Simulation summary

Calculations on CaZn<sub>2</sub>GaAl (space group Imm2, No. 44) with DFT (r2SCAN) yield an occupation n_3p per Al atom of 2.9 and a normalized first moment of the occupied Al 3p projected density of states about E<sub>F</sub> of -3.11 eV.
Calculations on matlockite-type BaBrF (space group P4/nmm, No. 129) with r2SCAN+rVV10 yield an occupation n_5p per Ba atom of 6.0, an occupied Ba 5p band centre relative to the VBM of -10.29 eV, an occupation n_4p per Br atom of 5.8, an occupied Br 4p band centre relative to the VBM of -0.73 eV, an occupation n_2p per F atom of 5.8 and an occupied F 2p band centre relative to the VBM of -2.74 eV.
With r2SCAN+U, we obtain for Cs<sub>2</sub>K<sub>4</sub>Cu<sub>2</sub>O<sub>5</sub> (space group C2, No. 5) an occupation n_5p per Cs atom of 5.9, an occupied Cs 5p band centre relative to the VBM of -8.77 eV, an occupation n_3p per K atom of 5.9, an occupied K 3p band centre relative to the VBM of -13.29 eV, an occupation n_3d per Cu atom of 9.3 and an occupied Cu 3d band centre relative to the VBM of -3.60 eV.
Calculations on SrIr<sub>2</sub>GeSi (space group P4/nmm, No. 129) with DFT (r2SCAN) yield an occupation n_5d per Ir atom of 8.2, a normalized first moment of the occupied Ir 5d projected density of states about E<sub>F</sub> of -3.20 eV, an occupation n_4s per Ge atom of 1.5, a normalized first moment of the occupied Ge 4s projected density of states about E<sub>F</sub> of -9.23 eV, an occupation n_4p per Ge atom of 2.8 and a normalized first moment of the occupied Ge 4p projected density of states about E<sub>F</sub> of -3.96 eV.
With r2SCAN+rVV10, we obtain for C8H11Cl3CuN4O3 (space group P-1) an occupation n_2p per N atom of 3.3, an occupied N 2p band centre relative to the VBM of -6.00 eV, an occupation n_1s per H atom of 0.5, an occupied H 1s band centre relative to the VBM of -6.84 eV, an occupation n_3p per Cl atom of 5.6 and an occupied Cl 3p band centre relative to the VBM of -1.86 eV.
Calculations on Y<sub>6</sub>CN<sub>2</sub>S<sub>3</sub> (space group C2/m, No. 12) with DFT (r2SCAN) yield an occupation n_4d per Y atom of 1.7, a normalized first moment of the occupied Y 4d projected density of states about E<sub>F</sub> of -3.56 eV, an occupation n_2p per C atom of 3.4, a normalized first moment of the occupied C 2p projected density of states about E<sub>F</sub> of -2.31 eV, an occupation n_2p per N atom of 4.2 and a normalized first moment of the occupied N 2p projected density of states about E<sub>F</sub> of -3.67 eV.
Calculations on CrNi<sub>7</sub>As<sub>2</sub>Te<sub>2</sub> (space group I4/mmm, No. 139) with DFT (r2SCAN) yield an occupation n_3d per Cr atom of 5.1, a normalized first moment of the occupied Cr 3d projected density of states about E<sub>F</sub> of -2.26 eV, an occupation n_3d per Ni atom of 8.8, a normalized first moment of the occupied Ni 3d projected density of states about E<sub>F</sub> of -2.22 eV, an occupation n_4s per As atom of 1.7 and a normalized first moment of the occupied As 4s projected density of states about E<sub>F</sub> of -11.55 eV.
Calculations on Y<sub>5</sub>Cu<sub>2</sub>Te<sub>2</sub> (space group Cmce, No. 64) with r2SCAN+rVV10 yield an occupation n_5p per Te atom of 4.5 and a normalized first moment of the occupied Te 5p projected density of states about E<sub>F</sub> of -4.10 eV.
With DFT (r2SCAN), we obtain for Hf<sub>4</sub>SnAsN<sub>2</sub> (space group P-6m2, No. 187) an occupation n_4s per As atom of 1.4, a normalized first moment of the occupied As 4s projected density of states about E<sub>F</sub> of -11.93 eV, an occupation n_4p per As atom of 3.7, a normalized first moment of the occupied As 4p projected density of states about E<sub>F</sub> of -3.76 eV, an occupation n_2p per N atom of 4.0 and a normalized first moment of the occupied N 2p projected density of states about E<sub>F</sub> of -5.96 eV.
With DFT (r2SCAN), we obtain for HfGaGe (space group Cmcm, No. 63) an occupation n_5d per Hf atom of 3.2, a normalized first moment of the occupied Hf 5d projected density of states about E<sub>F</sub> of -2.61 eV, an occupation n_4s per Ga atom of 1.0, a normalized first moment of the occupied Ga 4s projected density of states about E<sub>F</sub> of -6.25 eV, an occupation n_4p per Ga atom of 2.1 and a normalized first moment of the occupied Ga 4p projected density of states about E<sub>F</sub> of -3.37 eV.
Calculations on C<sub>14</sub>H<sub>10</sub>BrF<sub>3</sub>O<sub>4</sub> (space group P-1, No. 2) with r2SCAN+rVV10 yield an occupation n_2p per C atom of 2.6, an occupied C 2p band centre relative to the VBM of -5.03 eV, an occupation n_1s per H atom of 0.7, an occupied H 1s band centre relative to the VBM of -5.04 eV, an occupation n_2p per O atom of 4.4 and an occupied O 2p band centre relative to the VBM of -3.96 eV.
Calculations on AgCr(SeO<sub>3</sub>)<sub>2</sub> (space group Pna2<sub>1</sub>, No. 33) with r2SCAN+U yield an occupation n_4d per Ag atom of 9.9, an occupied Ag 4d band centre relative to the VBM of -1.73 eV, an occupation n_3d per Cr atom of 4.1, an occupied Cr 3d band centre relative to the VBM of -2.33 eV, an occupation n_4p per Se atom of 2.1 and an occupied Se 4p band centre relative to the VBM of -5.70 eV.
Calculations on NaAlSi (space group P4/nmm, No. 129) with DFT (r2SCAN) yield an occupation n_3p per Al atom of 2.0, a normalized first moment of the occupied Al 3p projected density of states about E<sub>F</sub> of -4.86 eV, an occupation n_3p per Si atom of 3.4 and a normalized first moment of the occupied Si 3p projected density of states about E<sub>F</sub> of -2.55 eV.
With DFT (r2SCAN), we obtain for Li<sub>4</sub>CePu<sub>3</sub>S<sub>8</sub> (space group R-3m, No. 166) an occupation n_5d per Ce atom of 1.8, an occupation n_4f per Ce atom of 1.2, an occupied Ce 4f band centre relative to the VBM of -0.35 eV, an occupation n_6d per Pu atom of 2.0, an occupation n_5f per Pu atom of 5.3 and an occupied Pu 5f band centre relative to the VBM of -1.09 eV.
Calculations on LaPtAuCd<sub>2</sub> (space group I4mm, No. 107) with DFT (r2SCAN) yield an occupation n_5d per La atom of 2.2, a normalized first moment of the occupied La 5d projected density of states about E<sub>F</sub> of -2.67 eV, an occupation n_4f per La atom of 0.2, a normalized first moment of the occupied La 4f projected density of states about E<sub>F</sub> of -2.26 eV, an occupation n_5d per Pt atom of 9.2 and a normalized first moment of the occupied Pt 5d projected density of states about E<sub>F</sub> of -3.11 eV.
With DFT (r2SCAN), we obtain for Ba<sub>2</sub>Rh<sub>3</sub> (space group Cmce, No. 64) an occupation n_5p per Ba atom of 5.9, a normalized first moment of the occupied Ba 5p projected density of states about E<sub>F</sub> of -13.39 eV, an occupation n_4d per Rh atom of 8.5 and a normalized first moment of the occupied Rh 4d projected density of states about E<sub>F</sub> of -1.94 eV.
Calculations on ZrMnAu4 (space group P4/mmm) with DFT (r2SCAN) yield an occupation n_4d per Zr atom of 3.1, a normalized first moment of the occupied Zr 4d projected density of states about E<sub>F</sub> of -2.89 eV, an occupation n_3d per Mn atom of 5.5, a normalized first moment of the occupied Mn 3d projected density of states about E<sub>F</sub> of -3.36 eV, an occupation n_5d per Au atom of 9.6 and a normalized first moment of the occupied Au 5d projected density of states about E<sub>F</sub> of -5.00 eV.
Calculations on ZrTiIn<sub>2</sub> (space group P4/mmm, No. 123) with DFT (r2SCAN) yield an occupation n_4d per Zr atom of 3.1, a normalized first moment of the occupied Zr 4d projected density of states about E<sub>F</sub> of -1.64 eV, an occupation n_3d per Ti atom of 2.9, a normalized first moment of the occupied Ti 3d projected density of states about E<sub>F</sub> of -1.70 eV, an occupation n_5s per In atom of 1.1 and a normalized first moment of the occupied In 5s projected density of states about E<sub>F</sub> of -6.36 eV.
With DFT (r2SCAN), we obtain for Ta<sub>2</sub>Te<sub>4</sub>O<sub>13</sub> (space group P-1, No. 2) an occupation n_5d per Ta atom of 2.3, an occupied Ta 5d band centre relative to the VBM of -4.16 eV, an occupation n_5s per Te atom of 1.4, an occupied Te 5s band centre relative to the VBM of -8.03 eV, an occupation n_5p per Te atom of 1.8 and an occupied Te 5p band centre relative to the VBM of -4.47 eV.
Calculations on Cs3Cr2SnCl9 (space group C2) with r2SCAN+U+rVV10 yield an occupation n_5p per Cs atom of 6.0, an occupied Cs 5p band centre relative to the VBM of -8.25 eV, an occupation n_3d per Cr atom of 4.6, an occupied Cr 3d band centre relative to the VBM of -2.15 eV, an occupation n_5s per Sn atom of 1.9 and an occupied Sn 5s band centre relative to the VBM of -5.57 eV.
Calculations on Ce3Nd4PmN8 (space group R-3m) with DFT (r2SCAN) yield an occupation n_5d per Ce atom of 1.6, a normalized first moment of the occupied Ce 5d projected density of states about E<sub>F</sub> of -2.86 eV, an occupation n_4f per Ce atom of 1.0, a normalized first moment of the occupied Ce 4f projected density of states about E<sub>F</sub> of -1.09 eV, an occupation n_5d per Nd atom of 1.5 and a normalized first moment of the occupied Nd 5d projected density of states about E<sub>F</sub> of -2.68 eV.
With DFT (r2SCAN), we obtain for Ba3Pd2In9 (space group Immm) an occupation n_5p per Ba atom of 5.9, a normalized first moment of the occupied Ba 5p projected density of states about E<sub>F</sub> of -13.82 eV, an occupation n_4d per Pd atom of 9.4, a normalized first moment of the occupied Pd 4d projected density of states about E<sub>F</sub> of -2.76 eV, an occupation n_5s per In atom of 1.2 and a normalized first moment of the occupied In 5s projected density of states about E<sub>F</sub> of -5.57 eV.
With DFT (r2SCAN), we obtain for MgPt<sub>2</sub>Zn (space group P4/mmm, No. 123) an occupation n_5d per Pt atom of 9.3, a normalized first moment of the occupied Pt 5d projected density of states about E<sub>F</sub> of -3.28 eV, an occupation n_3d per Zn atom of 10 and a normalized first moment of the occupied Zn 3d projected density of states about E<sub>F</sub> of -7.35 eV.
With r2SCAN+U, we obtain for MgPuO<sub>4</sub> (space group P2<sub>1</sub>/c, No. 14) an occupation n_6d per Pu atom of 1.5, an occupied Pu 6d band centre relative to the VBM of -3.85 eV, an occupation n_5f per Pu atom of 4.7, an occupied Pu 5f band centre relative to the VBM of -2.02 eV, an occupation n_2p per O atom of 4.7 and an occupied O 2p band centre relative to the VBM of -2.77 eV.